DFT results

A neutral As antisite on the Rh site (As(Rh)) (12-fold site) in SrRh6GeAs3 (space group P-6m2, no. 187) (33-atom supercell, referenced to the pure elements) was studied in hybrid DFT (HSE06) (remark: doubtful: it includes the strain energy of another functional's geometry), where its defect formation enthalpy ΔHf equals 2.44 eV.
Within DFT (PBEsol), a neutral Al antisite on the Fe site (Al(Fe)) in BaFeAl3 (space group Pm-3m, no. 221) (35-atom supercell, referenced to the pure elements) is found to have a defect formation enthalpy ΔHf of 2.65 eV.
A neutral Zr interstitial in LaY14Zr (space group P4/mmm) (32-atom cell, from the pure elements) was studied in MACE-MPA-0 (machine-learned potential), where its defect formation enthalpy ΔHf equals 2.23 eV.
A neutral In vacancy (V(In)) in Pd5CuIn2 (space group Pbam, no. 55) (32-atom supercell, referenced to the pure elements) was studied in DFT (r2SCAN), where its defect formation enthalpy ΔHf equals 3.15 eV.
A neutral F vacancy in Li2HfF6 (space group P-31m) (27-atom cell, from the pure elements) was studied in DFT (r2SCAN), where its defect formation enthalpy ΔHf equals 7.09 eV.
Within DFT (PBEsol), a neutral Al vacancy (V(Al)) (site 1 of 3) in InAl5As6 (space group R3, no. 146) (24-atom supercell, referenced to the pure elements) is found to have a defect formation enthalpy ΔHf of 3.80 eV.
Within DFT (LDA), neutral interstitial Ga (Ga(i)) in Ti3GaC (space group Cmmm, no. 65) (30-atom supercell, referenced to the pure elements) (remark: doubtful: it includes the strain energy of another functional's geometry) is found to have a defect formation enthalpy ΔHf of 0.43 eV.
A neutral Mg vacancy (site 3 of 4) in Ca3Mg7Ag4 (space group C2/m) (42-atom cell, from the pure elements) was studied in hybrid DFT (HSE06) (remark: doubtful: it includes the strain energy of another functional's geometry), where its defect formation enthalpy ΔHf equals 0.93 eV.
Within DFT (r2SCAN), a neutral In vacancy (V(In)) (next to 1 Ga, 1 S and 4 Te) in In3GaTeS3 (space group Pm, no. 6) (32-atom supercell, referenced to the pure elements) is found to have a defect formation enthalpy ΔHf of 2.58 eV.
Within DFT (PBEsol), neutral interstitial I (I(i)) in SrCuO6I (space group P312, no. 149) (27-atom supercell, referenced to the pure elements) (remark: doubtful: two programs disagree under PBEsol) is found to have a defect formation enthalpy ΔHf of 1.73 eV.
A neutral Mo vacancy (site 2 of 4) in Mo4S2SeTe5 (space group P3m1) (36-atom cell, from the pure elements) was studied in DFT (LDA) (remark: doubtful: it includes the strain energy of another functional's geometry), where its defect formation enthalpy ΔHf equals 3.53 eV.
Within hybrid DFT (HSE06), a neutral Sc-on-La antisite (site 2 of 2) in La3Y12Sc (space group P4/mmm) (32-atom cell, from the pure elements) (remark: doubtful: it includes the strain energy of another functional's geometry) is found to have a defect formation enthalpy ΔHf of 0.09 eV.
Within r2SCAN+D3(BJ), a neutral F vacancy (V(F)) (site 1 of 3) in BaTiF5 (space group C2/c, no. 15) (42-atom supercell, referenced to the pure elements) is found to have a defect formation enthalpy ΔHf of 6.43 eV.
Within DFT (PBEsol), a neutral Sn vacancy (site 1 of 4) in Sn12GeSiO16 (space group P3m1) (30-atom cell, from the pure elements) is found to have a defect formation enthalpy ΔHf of 3.52 eV.
A neutral Pt vacancy (V(Pt)) (site 3 of 5) in Pt12AgZn3 (space group P4/mmm, no. 123) (32-atom supercell, referenced to the pure elements) was studied in TM (remark: doubtful: it includes the strain energy of another functional's geometry), where its defect formation enthalpy ΔHf equals 1.85 eV.
Within PBEsol+D3, a neutral Ga vacancy (V(Ga)) (site 6 of 8) in a sheet of Ga4Te2SeS (32-atom supercell, referenced to the pure elements) (remark: doubtful: it includes the strain energy of another functional's geometry) is found to have a defect formation enthalpy ΔHf of 1.99 eV.